Simulation summary

In2GaSbAs2 in P3m1 by LDA (remark: doubtful: it includes the strain energy of another functional's geometry) => formation energy -0.1 eV/atom
Ag6AlBi in Pmm2 by PBEsol => density of states within about 0.2 eV of the Fermi level 0.285 states/eV per atom
ScCu3In2O6 in C2/m by r2SCAN => formation energy -1.7 eV/atom
orthorhombic Zr<sub>2</sub>NiZnGe<sub>2</sub> in Immm by PET-MAD-S 1.6 (machine-learned potential) => volume 16 Å³/atom
WMo<sub>3</sub>Se<sub>12</sub>, nanosheet by PBEsol => density of states within about 0.2 eV of the Fermi level 0.410 states/eV per atom
cubic PtNiSi in F-43m by LDA => density of states at the Fermi level 0.565 states/eV per atom, mean Fermi velocity 7.096 10⁵ m/s
rhombohedral InGaO<sub>3</sub> in R3c, fixed BiGaO<sub>3</sub> cell by LDA => mean distance to the nearest neighbour 2.019 Å, mean distance from the In site to its 6 nearest neighbours 2.220 Å
monoclinic InGa<sub>2</sub>Al<sub>3</sub>As<sub>6</sub> in Cm by PBEsol+D3(BJ) (remark: doubtful: it includes the strain energy of another functional's geometry) => formation energy -0.3 eV/atom
rhombohedral AlIn<sub>2</sub>GaO<sub>6</sub> in R3, (0001)-plane biaxial strain: -4.5% by MACE-MPA-0 (machine-learned potential) => volume 11 Å³/atom
MoTaTe4 in P-6m2 by rVV10 => formation energy -0.2 eV/atom
Sn4S7Se in R3m by PBE+D3 (remark: doubtful: it includes the strain energy of another functional's geometry) => formation energy -0.4 eV/atom
B2TaNbO8 in I-4m2, +2% uniaxial strain along [110] by LDA => hole mass (harmonic mean over directions) 1.825 m_e, energy relative to the unstrained cell 2.624 meV/atom, uniaxial stress, positive in tension 5.309 GPa
monoclinic GeCdZn<sub>4</sub>O<sub>6</sub> in Cm by PBE => formation energy -1.2 eV/atom
monoclinic Ta<sub>2</sub>N<sub>2</sub>PCl in Pc by optB88-vdW => density of states within about 0.4 eV of the Fermi level 0.277 states/eV per atom
monoclinic AlGaO<sub>3</sub> in Cm by PBE => density 4.664 g/cm³, mean distance to the nearest neighbour 1.842 Å, lattice constant a 12.19 Å, lattice constant b 3.010 Å, lattice constant c 5.789 Å, β of the conventional cell 103.9 °
cubic Ba<sub>2</sub>OsInO<sub>6</sub> in Fm-3m by HSE06 (remark: not the ground state) => net magnetic moment 0.3 μB/atom
Ti6CN5 in P-3m1, on the lattice of Hf6CN5 by WC => density of states within about 0.4 eV of the Fermi level 0.504 states/eV per atom
hexagonal W<sub>3</sub>VS<sub>8</sub> in P-6m2, (0001)-plane biaxial strain: -2.25% by r2SCAN => net magnetic moment 0.1 μB/atom
hexagonal Mn<sub>2</sub>AlAs<sub>3</sub> in P-6m2, under 9 GPa by PBE => density of states within about 0.2 eV of the Fermi level 0.640 states/eV per atom
orthorhombic osmium diselenide in Pnnm by PBEsol (remark: doubtful) => hole mass (harmonic mean over directions) 0.606 m_e
ZnCdSi2O6 in Cm, +0.75% biaxial strain in the (010) plane by PET-OMat-S (machine-learned potential) => volume 10 Å³/atom
o-hafnium oxide in Pca2<sub>1</sub>, (001)-plane biaxial strain: +3% by PBEsol => static dielectric constant 25; vs experimental value: HfO2 (orthorhombic ferroelectric, Pca21): static permittivity 30 (approximate value, polycrystalline film)
monoclinic Mg<sub>2</sub>GeSiO<sub>6</sub> in Cc by TPSS (remark: doubtful: it includes the strain energy of another functional's geometry) => formation energy -2.5 eV/atom
monoclinic HfTaNb<sub>5</sub>N<sub>7</sub> in Cm by SCAN => density of states within about 0.4 eV of the Fermi level 0.319 states/eV per atom